First-principles data

PBEsol on HSE06 geometries run on gallium monoarsenide, Ir substituting for Ga (IrGa), charge 0, spin 1, about Cs symmetry, nucleus: Ir with 4 As at 2.38 to 2.41 Å, part of the defect and with the most spin (remark: transition-metal guests' couplings missed their lab check; the ground state is unsure; much of the isotropic part may be the PAW potential's error; the PAW potential made test molecules' isotropic parts too large; the orbital term is left out, and may be large; the isotropic part lacks core polarization) finished: isotropic ¹⁹³Ir hyperfine coupling a = -12.1 MHz